Computed values

Q: What does HISS give for MnTa$_4$ (I4/m)?
A: The lowest zone-center optical phonon frequency (negative if imaginary) is 123.7 1/cm.

Q: What does PET-MAD-S 1.6 (machine-learned potential) give for LiPtSr$_2$ (R3m)?
A: The compression modulus is 24 GPa.

Task: estimate the HSE06 result for V$_2$MnBaK$_2$O$_8$ (P$\bar{3}$m1) (+2% (11$\bar{2}$0) biaxial strain, out-of-plane dimension fixed).
Answer: computed energy gap 3.99 eV

Q: What does PBE0-1/3 give for Sr$_2$Ca$_2$AsBiO (I4mm) (ε$_{biax}$ = +3% in the (110) plane) (remark: doubtful)?
A: The extinction coefficient at 589 nm is 0.000.

Task: estimate the PBEsol result for ordered VTe$_{0.75}$Se$_{1.25}$ (Pm).
Answer: density of electronic states g(E) within roughly 0.4 eV on either side of the Fermi level 0.736 states/eV per atom

Q: What does SevenNet-0 (machine-learned potential) give for Cu$_2$YO$_4$ (I4$_1$/a)?
A: The lowest zone-center optical phonon frequency (negative if imaginary) is 133.4 1/cm.

Task: estimate the MACE-MPA-0 (machine-learned potential) result for Ni$_3$Te$_4$ (R$\bar{3}$m) (remark: without LO-TO splitting).
Answer: highest-frequency Γ mode without LO–TO splitting 182 1/cm

Q: What does r2SCAN+rVV10 give for AlB$_5$N$_3$P$_3$ (Amm2)?
A: The formation energy per atom is -0.25 eV atom⁻¹.

Task: estimate the r2SCAN+D3(BJ) result for C$_2$N$_2$Te$_2$ (P2$_1$2$_1$2$_1$) (P = 4 GPa) (remark: doubtful: two programs disagree under rev-vdW-DF2).
Answer: hole effective mass (harmonic mean over directions) 2.156 m₀

Task: estimate the LDA result for ordered Sn$_{0.2}$Ge$_{0.2}$Si$_{0.6}$ (C2/m).
Answer: computed smallest valence-to-conduction band gap at the same k-point 0.562 eV

Task: estimate the M06-2X result for CS$_{14}$ (R$\bar{3}$m) (ε$_{biax}$ = +1.5% in the (0001) plane).
Answer: computed energy gap 5.95 eV

Task: estimate the HSE06 result for Nb7Ge (Pm-3).
Answer: volume per atom 17.6 Å³ per atom

Q: What does HSE12s give for TaW6Co (P4/mmm)?
A: The net magnetization is 0.28 Bohr magnetons per atom.

Task: estimate the N12-SX result for L10 NiFe (+2.4% [001] uniaxial strain).
Answer: computed energy gap 0.00 eV

Task: estimate the PBEsol result for corundum-type V$_2$O$_3$ (R$\bar{3}$c) (under uniaxial strain of +3% in the [11$\bar{2}$0] direction, other dimensions fixed).
Answer: net magnetization 0.44 Bohr magnetons per atom

Task: estimate the PBEsol result for SnCoCu$_2$S$_4$ (Fmm2) (-3% [010] uniaxial strain).
Answer: maximum site-projected spin moment 1.845 Bohr magnetons, energy difference ΔE with respect to the unstrained lattice 4.880 meV atom⁻¹ and axial stress under uniaxial loading (tensile positive) -2.645 GPa